Simulation summary

- GaPdRu2Sc4 (R-3m, #166): r2SCAN meta-GGA interband ε2 at 3 eV 13, interband ε2 at 5 eV 10
- low-temperature argyrodite Li6PS5I: r2SCAN meta-GGA B/G ratio 1.95, longitudinal sound velocity 4.61 km s⁻¹, vt 2.54 km s⁻¹, average elastic wave velocity vm 2.83 km s⁻¹, Debye temperature (ΘD) 310 K, minimum lattice thermal conductivity 0.73 W/m·K
- RhBi2 (P-1): r2SCAN+rVV10 (remark: metallic, and in good metals electrons carry most of the heat) electronic part of the thermal conductivity (WF law, r2SCAN, 300 K) 12 W/m·K, B/G ratio 2.38, longitudinal sound velocity 2.55 km s⁻¹, vt 1.33 km s⁻¹, average elastic wave velocity vm 1.48 km s⁻¹, Debye temperature (ΘD) 150 K, minimum lattice thermal conductivity 0.33 W/m·K
- Cr2Ti3Ge3 (P6_3/mcm, #193): r2SCAN + SOC MAE density -0.23 MJ/m³, magnetocrystalline anisotropy energy -0.088 meV per magnetic atom